- LiMg5TaO8 (Immm): DFT (r2SCAN) volume per atom 10 Å³/atom